| formula | space group | case | functional | remark | formation enthalpy [eV] |
|---|---|---|---|---|---|
| cubic manganese zinc iron oxide (MnZnFe4O8) | F-43m | neutral Mn-on-Fe antisite defect (Mn_Fe), 28-atom cell, from the pure elements | r2SCAN meta-GGA | doubtful | -1.49 |
| cubic W-Cr-Fe-Al compound WCrFeAl | F-43m | neutral Fe-on-Cr antisite defect (Fe_Cr), 32-atom cell, from the pure elements | OFR2 | doubtful: it includes the strain energy of another functional's geometry | -0.84 |
| tetragonal Ir-Ga-Al compound Ir4Ga3Al | P4/mmm | neutral Ir-on-Al antisite defect (Ir_Al), 32-atom cell, from the pure elements | HSE06 hybrid DFT | doubtful: it includes the strain energy of another functional's geometry | 3.97 |
| cubic palladium thallium hydride (Pd3TlH) | Pm-3m | neutral Pd vacancy (V_Pd), 40-atom cell, from the pure elements | vdW-DF-C09 | doubtful: it includes the strain energy of another functional's geometry | 1.13 |
| rhombohedral rubidium gold silicide (RbAu3Si) | R3 | neutral Au vacancy (V_Au), 35-atom cell, from the pure elements | HSE06 hybrid DFT | doubtful: it includes the strain energy of another functional's geometry | 0.28 |
| orthorhombic zirconium titanium nitride (Zr5Ti3N4) | Pmm2 | neutral H interstitial (H_i), 36-atom cell, from the pure elements | MACE-MPA-0 (machine-learned potential) | doubtful: a label or description may not fit the structure that was computed | -0.58 |
| Sc4In2AlN7 | Imm2 | neutral In-on-Sc antisite (site 4 of 4), 28-atom cell, from the pure elements | DFT (PBEsol) | - | 4.73 |
| W2TiVO8 | P2/m | neutral O vacancy (next to 2 V and 1 W), 24-atom cell, from the pure elements | HSE06 hybrid DFT | not the ground state; doubtful: it includes the strain energy of another functional's geometry | 5.53 |
| SrAu2In | P63/mmc | neutral In-on-Au antisite, 32-atom cell, from the pure elements | DFT (PBEsol) | - | 0.44 |
| orthorhombic tantalum vanadium oxide (TaVO5) | Pmc21 | neutral O vacancy (Vac_O) (site 2 of 5), 28-atom cell, from the pure elements | DFT (PBEsol) | doubtful: it relaxed to a cell whose proportions differ from the given one's by over 8% | 5.26 |
| rhombohedral manganese chromium aluminum selenide (Mn2Cr3AlSe8) | R-3m | neutral Mn vacancy (V_Mn), 28-atom cell, from the pure elements | DFT (PBEsol) | - | 0.78 |
| hexagonal MnFeP | P-62m | neutral P vacancy (next to 3 Fe and 6 Mn), 27-atom cell, from the pure elements | DFT (PBEsol) | - | 3.99 |
| orthorhombic W2S3Se | Imm2 | neutral H interstitial (H_i), 24-atom cell, from the pure elements | rev-vdW-DF2 | doubtful: it includes the strain energy of another functional's geometry | 1.31 |
| Zr2WMoC4 | P2/m | neutral Zr-on-W antisite, 32-atom cell, from the pure elements | r2SCAN+D3(BJ) | - | -1.77 |
| Cr3Co | Pm-3n | neutral Co vacancy, 32-atom cell, Cr-rich | DFT (PBEsol) | - | 2.82 |
| hexagonal Zr5Sb3Se | P63/mcm | neutral Se interstitial (Se_i), 36-atom cell, from the pure elements | r2SCAN+SOC | doubtful: it includes the strain energy of another functional's geometry | 2.93 |
| BaYB12 | Fm-3m | neutral Y vacancy, 56-atom cell, from the pure elements | MS0 | doubtful: it includes the strain energy of another functional's geometry | 3.27 |
| LaIrCu | C2/m | neutral Ir vacancy, 36-atom cell, from the pure elements | r2SCAN+D3(BJ) | - | 2.30 |
| monoclinic SnGeTe2 | C2 | neutral Sn vacancy (V_Sn) (site 1 of 3), 36-atom cell, from the pure elements | DFT (PBEsol) | doubtful | 0.54 |
| tetragonal Sc-Pd-Zn compound Sc5Pd4Zn | P4/mmm | neutral Sc-on-Zn antisite defect (Sc_Zn), 40-atom cell, from the pure elements | PET-OMAD-S (machine-learned potential) | - | 1.58 |
| orthorhombic Ca-Pd-Cu-Al compound Ca2PdCuAl4 | Amm2 | neutral Al vacancy (V_Al) (12-fold site), 32-atom cell, from the pure elements | rev-vdW-DF2 | doubtful: it includes the strain energy of another functional's geometry | 1.82 |
| orthorhombic lanthanum platinum germanide (La3Pt4Ge4) | Immm | neutral La vacancy (V_La) (12-fold site), 33-atom cell, from the pure elements | DFT (PBEsol) | - | 4.56 |
| anti-Ruddlesden–Popper Ca4Bi2O | - | neutral Ca vacancy (V_Ca) (10-fold site), 35-atom cell, from the pure elements | AM05 | doubtful: it includes the strain energy of another functional's geometry | 3.55 |
| rhombohedral niobium carbide (Nb3C2) | R-3c | neutral H interstitial (H_i), 40-atom cell, C-rich | DFT (PBEsol) | - | -0.45 |